Calculated properties

Ag2HgSiS2Se2 in C2 was studied in GGA-PBEsol, where its K<sub>0</sub> equals 52 GPa. SrAuPdSi<sub>2</sub> (strontium gold palladium silicide) in I-4m2, tetragonal was studied in HSE06 hybrid DFT, where its K<sub>0</sub> equals 100 GPa. Within GGA-PBEsol, TaMoCN in R3m is found to have a K<sub>0</sub> of 305 GPa. Within PET-OMat-S (machine-learned potential), Hf4W in I4/m is found to have a K<sub>0</sub> of 98 GPa.